Simulation summary

According to r2SCAN, TiInN₂ (P3) has a cell volume per atom of 13 A^3/atom.
At the r2SCAN level, Zr₂Cu₂O₅ (P-1) shows a density ρ of 6.18 g/cc, an E_hull (compound itself excluded from the hull) of 73 meV per atom and a cohesion energy of 6.30 eV per atom.
At the r2SCAN level, a (11-20)-oriented surface of MoBeN₂ (R3m) shows an ionization potential of 4.1 eV.
At the r2SCAN+rVV10 level, CBi₂ (P-3) shows a largest atomic magnetic moment of 0.10 Bohr magnetons, a magnetization of 0.01 T and a magnitude of the spin polarization at the Fermi level of 9 %.
According to HSE06+D3, MoSn₂O₄ (P4₂/m) has a total magnetic moment per atom of 0.0 Bohr magnetons per atom.
According to r2SCAN, Os₂Na₃Sb₅ (P2₁/c) has a formation energy from the elements of -0.1 eV per atom.
At the r2SCAN+rVV10 level, VLa₂Te₅ (P-1) shows a largest atomic magnetic moment of 2.44 Bohr magnetons, a magnetization of 0.00 T, a magnitude of the spin polarization at the Fermi level of 36 % and an E(lowest non-FM order) − E(FM) of -23 meV per magnetic atom.
According to r2SCAN+rVV10, the (10-11) surface of Zn2ScAlSeS4 (R3m) has a surface energy γ of 0.6 J m⁻².